tetragonal dimercury difluoride (I4/mmm) by HSE06+D3 => lowest optical phonon at the zone centre (negative if imaginary) 35.52 cm⁻¹
Ba2RuFeO6 (Fm-3m) by PET-OMat-S (machine-learned potential) => bulk modulus 144 GPa